According to LDA, InAlPSb [R3m, rhombohedral] ((0001) biaxial strain, ε = +2%) has a ΔE vs. the undeformed cell of 8.459 meV/atom and a mean in-plane stress (negative in compression) of 2.486 GPa. According to PET-OMAD-S+D3(BJ) (machine-learned potential), Li₅AgCl₆ [C2/m, monoclinic] ((010) biaxial strain, ε = -2%) has a ΔE vs. the undeformed cell of 3.457 meV/atom and a mean in-plane stress (negative in compression) of -1.739 GPa. According to CHGNet 0.3.0 (machine-learned potential), Ti₅NbN₆ [C2/m, monoclinic] ((001) biaxial strain, ε = +1.5%) has a ΔE vs. the undeformed cell of 4.084 meV/atom and a mean in-plane stress (negative in compression) of 4.400 GPa. According to MACE-MPA-0 (machine-learned potential), MgZnSc₄Se₈ [F4̄3m, cubic] ((001) biaxial strain, ε = -2%) has a ΔE vs. the undeformed cell of 4.210 meV/atom and a mean in-plane stress (negative in compression) of -1.361 GPa. According to PBEsol, novgorodovaite (CaCH₂O₃Cl) ((001) biaxial strain, ε = +2%) has a ΔE vs. the undeformed cell of 3.523 meV/atom and a mean in-plane stress (negative in compression) of 2.644 GPa. At the PET-OMat-S (machine-learned potential) level, CsLuC₂O₆ [C2/c, monoclinic] (uniaxially strained by -1% along [100]) shows a ΔE vs. the undeformed cell of 0.170 meV/atom and a stress along the uniaxial loading direction (positive for tension) of -0.343 GPa. At the optB88-vdW level, In₂AlPSb₂ [Cm, monoclinic] ((001) biaxial strain, ε = +0.8%) shows a ΔE vs. the undeformed cell of 0.945 meV/atom and a mean in-plane stress (negative in compression) of 0.610 GPa. According to PET-OMat-S (machine-learned potential), a sheet of TiVP2S6 (+0.8% biaxial strain in its plane) has a ΔE vs. the undeformed cell of 1.016 meV/atom and an average in-plane stress (tensile positive) of 0.661 N/m. According to MACE-MPA-0 (machine-learned potential), copper indium ditelluride [C2/m, monoclinic] ((100) biaxial strain, ε = +1%) has a ΔE vs. the undeformed cell of 0.976 meV/atom and a mean in-plane stress (negative in compression) of 0.611 GPa. According to PET-MAD-S 1.6 (machine-learned potential), Ti₃Nb₂N₅ [Immm, orthorhombic] ((001) biaxial strain, ε = -1%) has a ΔE vs. the undeformed cell of 3.012 meV/atom and a mean in-plane stress (negative in compression) of -4.859 GPa. At the MACE-MPA-0 (machine-learned potential) level, Heusler Co₂MnGa [Fm3̄m, cubic] (uniaxially strained by +1.5% along [110]) shows a ΔE vs. the undeformed cell of 2.024 meV/atom and a stress along the uniaxial loading direction (positive for tension) of 3.669 GPa. According to rigid-ion Morse (force field), Sn₃GeO₈ [Immm, orthorhombic] (uniaxially strained by -1.5% along [010]) has a ΔE vs. the undeformed cell of 2.959 meV/atom and a stress along the uniaxial loading direction (positive for tension) of -5.666 GPa. At the PBE+D3(BJ) level, BiSbSeTe₂ [Cm, monoclinic] ((001) biaxial strain, ε = -3%) shows a ΔE vs. the undeformed cell of 11.16 meV/atom and a mean in-plane stress (negative in compression) of -1.968 GPa. According to CHGNet 0.3.0 (machine-learned potential), VCoSi [Pnma, orthorhombic] ((100) biaxial strain, ε = -1%) has a ΔE vs. the undeformed cell of 0.533 meV/atom and a mean in-plane stress (negative in compression) of -0.824 GPa. According to r2SCAN, CdHg2ZnTe4 [Pmm2] (+2.4% uniaxial strain along [001]) has a ΔE vs. the undeformed cell of 1.662 meV/atom and a stress along the uniaxial loading direction (positive for tension) of 0.677 GPa. At the PBEsol level, CdHgSSe [R3m, rhombohedral] (uniaxially strained by +1.6% along [0001]) shows a ΔE vs. the undeformed cell of 1.346 meV/atom and a stress along the uniaxial loading direction (positive for tension) of 1.019 GPa. According to MEAM (force field), MnFeNi2 [I-4m2] (+3.6% biaxial strain in the (001) plane, other dimensions held) (remark: not the ground state) has a ΔE vs. the undeformed cell of 31.29 meV/atom and a mean in-plane stress (negative in compression) of 10.97 GPa. According to PBEsol+D3(BJ), Ca₂NI [R3̄m, rhombohedral] (uniaxially strained by -3% along [112̄0]) has a ΔE vs. the undeformed cell of 7.422 meV/atom and a stress along the uniaxial loading direction (positive for tension) of -3.778 GPa. At the PBEsol level, CaPb₂Zr₃O₉ [Amm2, orthorhombic] (uniaxially strained by -1% along [010]) shows a ΔE vs. the undeformed cell of 0.824 meV/atom and a stress along the uniaxial loading direction (positive for tension) of -1.797 GPa. According to PBE, lutetium trifluoride [P3̄m1, trigonal] (-3.6% uniaxial deformation along [0001], cell otherwise fixed) has a ΔE vs. the undeformed cell of 20.46 meV/atom and a stress along the uniaxial loading direction (positive for tension) of -13.36 GPa. At the r2SCAN level, Ti₃Pt₂NiGe₃ [I4̄m2, tetragonal] ((001) biaxial strain, ε = +1.2%) shows a ΔE vs. the undeformed cell of 2.940 meV/atom and a mean in-plane stress (negative in compression) of 2.451 GPa. According to PET-OMAD-S (machine-learned potential), TaRu [P4/mmm, tetragonal] ((110) biaxial strain, ε = +1%) has a ΔE vs. the undeformed cell of 2.736 meV/atom and a mean in-plane stress (negative in compression) of 2.705 GPa. At the PET-MAD-S 1.6 (machine-learned potential) level, Li₂SrGeS₄ [I4̄2m, tetragonal] ((001) biaxial strain, ε = -1.6%) shows a ΔE vs. the undeformed cell of 2.781 meV/atom and a mean in-plane stress (negative in compression) of -1.331 GPa. According to PBEsol, FeTi₂S₄ [C2/m, monoclinic] ((001) biaxial strain, ε = +3%) (remark: doubtful) has a ΔE vs. the undeformed cell of 19.08 meV/atom. According to PET-OMat-S (machine-learned potential), SnSi₃O₈ [C2/m, monoclinic] ((010) biaxial strain, ε = -1%) has a ΔE vs. the undeformed cell of 2.278 meV/atom and a mean in-plane stress (negative in compression) of -4.189 GPa. According to MACE-MPA-0 (machine-learned potential), La₅AgPb₃ [P6₃/mcm, hexagonal] (biaxially strained by +2.4% in the (101̄0) plane, cell otherwise fixed) has a ΔE vs. the undeformed cell of 8.698 meV/atom and a mean in-plane stress (negative in compression) of 1.653 GPa. At the PET-OMat-S (machine-learned potential) level, Ti4Ni3P8 [P-4m2] (-2.4% biaxial strain in the (001) plane, other dimensions held) shows a ΔE vs. the undeformed cell of 16.81 meV/atom and a mean in-plane stress (negative in compression) of -8.832 GPa. According to PET-OMAD-S+D3(BJ) (machine-learned potential), Cu₂GaAlS₄ [I4̄, tetragonal] ((001) biaxial strain, ε = +1.5%) has a ΔE vs. the undeformed cell of 2.186 meV/atom and a mean in-plane stress (negative in compression) of 1.325 GPa. At the MACE-MPA-0 (machine-learned potential) level, InAlO₃ [P6₃/mmc, hexagonal] ((0001) biaxial strain, ε = +2%) shows a ΔE vs. the undeformed cell of 8.091 meV/atom and a mean in-plane stress (negative in compression) of 5.540 GPa. At the PBE level, In₃GaSbP₃ [R3m, rhombohedral] ((0001) biaxial strain, ε = -1.5%) shows a ΔE vs. the undeformed cell of 4.433 meV/atom and a mean in-plane stress (negative in compression) of -1.779 GPa. At the PET-OMAD-S+D3(BJ) (machine-learned potential) level, K4ZnP2 [C2221] (+3% biaxial strain in the (001) plane) shows a ΔE vs. the undeformed cell of 7.093 meV/atom and a mean in-plane stress (negative in compression) of 1.278 GPa. According to PET-OMAD-S (machine-learned potential), ZrW2MoN4 [P3m1] (+3% uniaxial strain along [11-20]) has a ΔE vs. the undeformed cell of 11.06 meV/atom and a stress along the uniaxial loading direction (positive for tension) of 10.82 GPa.